one C guest atom on free-standing monolayer 1H-MoS₂ with a top-and-bottom pair of V_S (closest possible) (in its as-landed position) was studied in r²SCAN+rVV10, where its separation from the middle plane of the host sheet equals 0.66 Å, its C Bader charge equals -1.14 e, its m_C within the PAW augmentation sphere equals 0.00 Bohr magnetons, its d_min(guest C–sheet Mo) equals 1.97 Å, its maximum atomic displacement in the sheet equals 0.21 Å and its total spin moment M_s equals 0.00 Bohr magnetons.